Simulation summary

orthorhombic TiMnAl(011) (Imma) by DFT-r2SCAN → surface energy 1.93 J/m²